Simulation summary

Experimentally, GeSe (Pnma) has a formation enthalpy of -50.3 kJ/mol (298.15 K). When orthorhombic germanium monoselenide (spin polarisation off) is calculated with rev-vdW-DF2, the E$_{form}$ is -0.25 eV atom⁻¹.